First-principles data

According to hybrid DFT (HSE06), KMgAlP2 (P3m1) has a theoretical smallest direct gap of 2.11 eV, a ρ_calc of 2.17 g/cm3 and an E_hull (compound itself excluded from the hull) of 51 meV per atom.